First-principles data

r²SCAN gives Li2AcAlS4 [Ama2, No. 40] a density of 3.81 g/cm³, an energy above competing phases of 28 meV/atom and a cohesive energy of 4.55 eV/atom.